DFT results

gaseous RuCpCl(CO)⁻ (doublet, anion of: carbonylchloro(cyclopentadienyl)ruthenium) was studied in ωB97X-D3(BJ), where its shortest Ru–C bond length (central atom to ligand) equals 1.816 Å, its maximum centre-to-ligand Ru–C distance equals 2.317 Å, its distance between Ru and Cl equals 2.379 Å, its C–Ru–Cl angle equals 98 deg, its ∠C–Ru–Cp equals 131 deg and its ∠Cl–Ru–Cp equals 131 deg. gaseous Ru(EtCp)Me(CO)2 (name: dicarbonyl(ethylcyclopentadienyl)(methyl)ruthenium) was studied in ωB97X-D3(BJ), where its shortest Ru–C bond length (central atom to ligand) equals 1.866 Å, its maximum centre-to-ligand Ru–C distance equals 2.288 Å, its smallest ∠(C–Ru–C) equals 86 deg, its widest angle at ruthenium between two Ru–C bonds equals 92 deg, its smallest C-Ru-EtCp angle equals 120 degrees and its largest C-Ru-EtCp angle equals 129 degrees. gaseous Ru(C4H6)(CO)2⁻ (doublet, anion of: (butadiene)dicarbonylruthenium) was studied in ωB97X-D3(BJ), where its shortest Ru–C bond length (central atom to ligand) equals 1.868 Å, its maximum centre-to-ligand Ru–C distance equals 2.219 Å, its bond angle ∠(C–Ru–C) equals 96 deg, its smallest C-Ru-C4H6 angle equals 126 degrees and its largest C-Ru-C4H6 angle equals 130 degrees. Within ωB97X-D3(BJ), gaseous Ru(allyl)2 (name: bis(allyl)ruthenium) (remark: a ground state's spin is unsure) is found to have a shortest Ru–C bond length (central atom to ligand) of 2.047 Å, a maximum centre-to-ligand Ru–C distance of 2.158 Å and an allyl-Ru-allyl angle of 130 degrees. gaseous Ru(CO)3(NCMe)⁻ (doublet, anion of: (acetonitrile)tricarbonylruthenium) was studied in ωB97X-D3(BJ), where its shortest Ru–C bond length (central atom to ligand) equals 1.861 Å, its maximum centre-to-ligand Ru–C distance equals 1.877 Å, its distance between Ru and N equals 2.087 Å, its smallest ∠(C–Ru–C) equals 95 deg, its widest angle at ruthenium between two Ru–C bonds equals 120 deg and its smallest C–Ru–N bond angle equals 100 deg. Within ωB97X-D3(BJ), gaseous Ru(chd)⁺ (doublet, cation of: (1,3-cyclohexadiene)ruthenium) is found to have a shortest Ru–C bond length (central atom to ligand) of 2.090 Å and a maximum centre-to-ligand Ru–C distance of 2.096 Å. Within ωB97X-D3(BJ), gaseous Ru(allyl)Br⁻ (doublet, anion of: (allyl)bromoruthenium) is found to have a shortest Ru–C bond length (central atom to ligand) of 2.040 Å, a maximum centre-to-ligand Ru–C distance of 2.083 Å, a distance between Ru and Br of 2.503 Å and a Br-Ru-allyl angle of 177 degrees. gaseous Ru(CO)4 was studied in PBE0-D3(BJ), where its minimum centre–ligand Ru–C bond length equals 1.909 Å, its d_max(Ru-C), central Ru to ligand C equals 1.939 Å, its IAO atomic charge at the Ru centre equals 0.21 e and its Q_Bader(Ru), central atom equals 0.61 e. gaseous Ru(PhEt)(chd) (PhEt: ethylbenzene, chd: 1,3-cyclohexadiene) was studied in PBE0-D3(BJ), where its minimum centre–ligand Ru–C bond length equals 2.116 Å, its d_max(Ru-C), central Ru to ligand C equals 2.228 Å, its IAO atomic charge at the Ru centre equals 0.58 e and its Q_Bader(Ru), central atom equals 0.61 e. Within ωB97X-D3(BJ), gaseous Ru(C2H4)(CO)⁻ (doublet, anion of: carbonyl(ethylene)ruthenium) is found to have a shortest Ru–C bond length (central atom to ligand) of 1.829 Å, a maximum centre-to-ligand Ru–C distance of 2.172 Å and a C-Ru-C2H4 angle of 137 degrees. gaseous Ru(PhEt)(C4H6)⁺ (doublet, cation of: (butadiene)(ethylbenzene)ruthenium) was studied in ωB97X-D3(BJ), where its shortest Ru–C bond length (central atom to ligand) equals 2.149 Å, its maximum centre-to-ligand Ru–C distance equals 2.289 Å and its C4H6-Ru-PhEt angle equals 162 degrees. Within ωB97X-D3(BJ), gaseous Ru(CO)3(CNMe) (name: tricarbonyl(methyl isocyanide)ruthenium) is found to have a shortest Ru–C bond length (central atom to ligand) of 1.902 Å, a maximum centre-to-ligand Ru–C distance of 2.019 Å, a smallest ∠(C–Ru–C) of 91 deg and a widest angle at ruthenium between two Ru–C bonds of 173 deg.